{"formula": "Si(111):H (1 H per top Si)", "case": "etch step (*Si)Ge(OH)3 + HCl(g) → *SiH + GeCl(OH)3(g) (HCl breaking the last Ge-Si back bond), periodic slab with a lateral area of 1.15 nm²", "xc": "r2SCAN+rVV10", "remark": "its k-points omit Γ, so the gap may be too wide", "lowest unoccupied orbital energy ε_LUMO of the slab relative to E_vac (post-step, any volatile product removed) [eV]": -3.62}
{"formula": "a-SiO2 (4.1 OH/nm²)", "case": "etch step (*O)Si(OH)3 + H2O(g) → *OH + Si(OH)4(g) (H2O breaking the last Si-O back bond; once the site has reacted with 2 H2O), Si site with initial Si-O bond lengths of 1.62, 1.63, 1.63 and 1.63 Å, cleavage of the 1.63 Å bond, 1.45 nm² surface cell", "xc": "HSE06-D3(BJ)//r2SCAN+rVV10", "remark": "one patch of a glass that a learned potential made; one site of one small amorphous model; the surface is metastable, as it has a lower form", "lowest unoccupied orbital energy ε_LUMO of the slab relative to E_vac (post-step, any volatile product removed) [eV]": -1.57}